Computed values

[PBEsol] α-quartz SiO2(10-10) with 7.6 vicinal silanols per nm², band of the O-H stretch of weakly hydrogen-bonded OH bonded to Si (one mode per cell) at the reacting site before the step O-H* + SiMe3(NMe2) → O-SiMe3* + HNMe2, 1.3 nm² cell (remark: not checked against measurements): IIR per cell (E ⊥ surface) = 6.3 km/mol